First-principles data

- Mg2SiO4 (R-3): r²SCAN enthalpy of formation -3.04 eV per atom [lab value: Mg2SiO4 (forsterite, Pnma): formation enthalpy = -2173 kJ/mol (298.15 K)]
- In3Te4Br (Cc, monoclinic): r2SCAN+rVV10 atomic volume 36.3 A^3/atom
- ScOsO4 (P-42_1m, tetragonal): HSE06 calculated minimum vertical gap between the valence and conduction bands 1.73 eV
- Fe5Si2S (P4/nmm, tetragonal): r²SCAN net magnetization 0.00 μB/atom